DFT results

GGA-PBEsol predicts that In2Al2N3P (Cm, No. 8) has a cell parameter a of 12.70 Å, a unit-cell parameter b of 3.501 Å, a lattice parameter c of 6.019 Å, a mass density of 4.925 g/cm3, a mean nearest-neighbour distance of 2.019 Å and a cell angle beta (conventional cell) of 116.0 °.
r²SCAN gives a Ga_Si center (12-fold site) in TaTi5C4Si2 (P3m1, No. 156) (25% Ga-doped) a cell parameter a of 3.082 Å, a lattice parameter c of 17.88 Å, a mean dopant-site bond length (CN = 12) of 2.950 Å and an atomic volume change ΔΩ/Ω0 of 0.997 %.
GGA-PBE gives a Bi_Si center in NbSiC2 (P63mc, No. 186) (substituted fraction x = 1/8) a cell parameter a of 3.245 Å, a lattice parameter c of 11.33 Å, a mean dopant-site bond length (CN = 4) of 2.322 Å and an atomic volume change ΔΩ/Ω0 of 4.112 %.
GGA-PBE predicts that K5Sr2Sb3 (Fmmm, No. 69) has a cell parameter a of 8.127 Å, a unit-cell parameter b of 8.128 Å and a lattice parameter c of 25.89 Å.
GGA-PBEsol predicts that NiCo2S4 (I41/amd) has a cell parameter a of 6.499 Å and a lattice parameter c of 9.207 Å.
GGA-PBE predicts that Ni3S2 (R32, No. 155) has a cell parameter a of 5.723 Å, a lattice parameter c of 7.135 Å, a mass density of 5.913 g/cm3, a mean nearest-neighbour distance of 2.254 Å and a minimum distance between any two atoms of 2.254 Å. Measurements on it find a = 5.746, c = 7.134 Å (heazelwoodite, rhombohedral) and a density of 5.82 g/cm³ (heazlewoodite).
GGA-PBE predicts that CSi3 (Fmm2, No. 42) has a cell parameter a of 3.400 Å, a unit-cell parameter b of 8.892 Å and a lattice parameter c of 8.318 Å.
GGA-PBEsol predicts that VSiGe (F222, No. 22) has a cell parameter a of 4.631 Å, a unit-cell parameter b of 8.154 Å, a lattice parameter c of 8.485 Å, a mass density of 6.287 g/cm3, a mean nearest-neighbour distance of 2.503 Å and an average bond length from V to its 10 closest atoms of 2.625 Å.
GGA-PBEsol predicts that Pd substituting for Ni in NiRu3Al4 (Im-3m) (1 in 4) has a cell parameter a of 5.918 Å, a mean dopant-site bond length (CN = 8) of 2.607 Å and an atomic volume change ΔΩ/Ω0 of 0.849 %.
r²SCAN gives MgCdZnO3 (P3m1, No. 156) a cell parameter a of 3.345 Å and a lattice parameter c of 16.37 Å.
rVV10 predicts that Mo3WS8 (Imm2) has a cell parameter a of 3.215 Å, a unit-cell parameter b of 24.87 Å and a lattice parameter c of 5.569 Å.
GGA-PBE predicts that a Zn_Co center in P2-type NaCoO2 (substituted fraction x = 1/8) has a cell parameter a of 2.944 Å, a lattice parameter c of 10.53 Å, a mean dopant-site bond length (CN = 6) of 2.086 Å and an atomic volume change ΔΩ/Ω0 of 1.811 %.
PBE+D3(BJ) predicts that Ti3S5Se (P3m1, No. 156) has a cell parameter a of 3.379 Å and a lattice parameter c of 16.76 Å.
GGA-PBEsol gives ordered GaP0.5Sb0.5 (P-4m2, No. 115) a cell parameter a of 4.074 Å, a lattice parameter c of 5.794 Å, a mass density of 5.044 g/cm3, a mean nearest-neighbour distance of 2.458 Å and an average bond length from Ga to its 4 closest atoms of 2.503 Å.
GGA-PBEsol gives a Fe_Co center in CoPt2Ni (Cmmm, No. 65) (25% Fe-doped) a cell parameter a of 5.350 Å, a unit-cell parameter b of 14.50 Å, a lattice parameter c of 2.675 Å, a mean dopant-site bond length (CN = 12) of 2.642 Å and an atomic volume change ΔΩ/Ω0 of 0.510 %.
GGA-PBEsol gives ordered Mg0.75Zn0.25O (Pmmm, No. 47) a cell parameter a of 2.993 Å, a unit-cell parameter b of 4.225 Å and a lattice parameter c of 5.974 Å.